Simulation summary

Task: estimate the DFT-PBEsol result for orthorhombic ZrIr6Al5 (Cmmm).
Answer: atomic volume 14.2 Å³ per atom

Q: What does DFT-PBEsol give for Cd substituting for Li in KLi2AcBi2 (P-3m1) (1 in 8) (remark: doubtful)?
A: The energy of substitution is 0.87 eV.

Task: estimate the HSE03 result for the (010) surface plane of orthorhombic TiNb2Mo3 (Cmm2) (t_film = 11.3 Å).
Answer: calculated bandgap 0.00 eV

Task: estimate the DFT-PBEsol result for rhombohedral Pd7Ag6 (R-3m).
Answer: elastic modulus C44 16.56 GPa, Poisson's ratio (Voigt–Reuss–Hill average) 0.394, v_L (polycrystal) 4.172 km/s, polycrystalline transverse sound velocity 1.745 km/s and elastic Debye temperature θ_D 232.4 K